Computed values

Within ωB97M-V//PBE0-D3(BJ), the gas-phase reaction AlEt2Cl + H2O → AlEtCl(OH) + C2H6 (remark: not checked against measurements; the reactants first form a complex; the barrier from the reactants' complex may be much higher) is found to have an enthalpy of activation at 298 K (one step, relative to separated reactants) of -14.1 kJ/mol, a single-step Gibbs energy of the transition state relative to separated reactants at 298 K and 1 bar of 32 kJ/mol, a single-step Gibbs energy of the transition state relative to separated reactants at 500 K and 1 bar of 64 kJ/mol and a single-step Gibbs energy of the transition state relative to separated reactants at 700 K and 1 bar of 95 kJ/mol.
Within r²SCAN-D4//ωB97X-D3(BJ) (ωB97X-V for some structures), the gas-phase metathesis of RuCl₄ with SiH₃N(CH₃)₂ to form Ru(N(CH₃)₂)Cl₃ and SiH₃Cl (remark: not checked against measurements; a ground state's spin is unsure) is found to have an activation enthalpy ΔH‡ at 298 K for the singlet pathway from isolated reactants of -35.6 kJ/mol.
the gas-phase protolysis Ni(CH2CHCH2)Cp + CH3OH → Ni(CH3O)Cp + CH3CHCH2 was studied in PW6B95-D3(BJ)//ωB97X-D3(BJ) (remark: the same calculation in ωB97M-V missed its lab check on activation energies; spin-contaminated), where its activation enthalpy ΔH‡ at 298 K for the singlet pathway from isolated reactants equals 68.9 kJ/mol.
Within ωB97M-V//PBE0-D3(BJ), the gas-phase reaction SiMe(OMe)3 + H2O → Si(OH)(OMe)3 + CH4 (remark: not checked against measurements; the barrier from the reactants' complex may be much higher) is found to have an enthalpy of activation at 298 K (one step, relative to separated reactants) of 164.3 kJ/mol, a single-step Gibbs energy of the transition state relative to separated reactants at 298 K and 1 bar of 218 kJ/mol, a single-step Gibbs energy of the transition state relative to separated reactants at 500 K and 1 bar of 253 kJ/mol and a single-step Gibbs energy of the transition state relative to separated reactants at 700 K and 1 bar of 288 kJ/mol.
the gas-phase reaction InMe2(NMe2) → InHMe2 + MeN=CH2 was studied in PBE0-D3(BJ) (remark: not checked against measurements), where its ΔH‡_298K for a single step equals 139.7 kJ/mol and its entropy change from reactants to transition state at 298 K and 1 bar, one step equals 2 J/(mol K).
Within r²SCAN-D4//PBE0-D3(BJ), the gas-phase reaction PH2(NEtMe) → PH + HNEtMe (remark: not checked against measurements; the products need a change of spin) is found to have a ΔH‡_298K for a single step of 199.2 kJ/mol.
the vapor-phase abstraction reaction of Al(CH₃)₂Cl with hydrogen atoms producing Al(CH₃)₂ and HCl was studied in PBE0-D3(BJ)//ωB97X-D3(BJ) (remark: the same calculation in ωB97M-V missed its lab check on activation energies; the saddle lies below the separated products), where its enthalpy barrier at 298 K with respect to the free reactants on the doublet potential energy surface equals 59.3 kJ/mol.
the gas-phase reaction BiH2(OtBu) → BiH + tBuOH was studied in PBE0-D3(BJ) (remark: not checked against measurements; the products need a change of spin), where its ΔH‡_298K for a single step equals 140.9 kJ/mol and its entropy change from reactants to transition state at 298 K and 1 bar, one step equals -1 J/(mol K).